1. SnPtS4 (tin platinum sulfide) (P-3m1): SCAN0 calculated bandgap energy 2.5 eV